Computed values

r2SCAN meta-GGA run on Si, In substitutional complexed with Ni at an interstitial site (In_Si–Ni_i), net spin 0 μB at charge +1 and 1 μB at charge 0 (remark: such barriers missed their lab check, and real ones can be far lower) finished: Marcus capture barrier (electron capture at charge +1) = 2.32 eV, classical capture barrier from the configuration-coordinate curves (hole capture at charge 0) = 0.00 eV, Marcus capture barrier (hole capture at charge 0) = 0.00 eV
DD-r2SCAN run on beta-Ga2O3 (C2/m), interstitial H next to interstitial O, net spin 1 μB at charge 0 and 0 μB at charge -1, in a metastable form at charge 0 (remark: one charge is never the lowest (negative U); the carrier changes its orbital on the way; the host also self-traps holes; such barriers missed their lab check, and real ones can be far lower) finished: Marcus capture barrier (hole capture at charge -1) = 0.01 eV